DFT results

crystal	system	functional	remark	binding energy to the surface (negative if bound) [eV]
Mo(NtBu)2(NMe2)2 adsorbed on α-cristobalite SiO2(101) with 4.9 single silanols per nm²	molecular adsorbate, areal density 0.61 nm⁻²	r²SCAN+rVV10	this method missed its lab check	-1.23